r2SCAN ΔSCF on r2SCAN+rVV10 geometries gives a surface Ru atom (bonded to 6 Al and 4 Ru, and to F of the adsorbate; level with the adsorbate-free surface's top heavy atom; one of 3 alike) beside reacted SF4 (split into FS (on Ru), F (on Al) and 2 × F (on Al and Ru)) on bare RuAl(110) surface (adsorbed at a surface density of 1.00 × 10¹⁴ per cm²) (remark: its lab check passed, but had no case like this; other products may be lower) a ruthenium 3d5/2 core-electron binding energy shift (ΔCEBE) from the same level in the substrate of -0.19 eV, a ΔBE_initial(Ru 3d5/2) vs. substrate peak of -0.06 eV and a Ru 3d5/2 core-level shift from the substrate line (final-state part only) of -0.13 eV.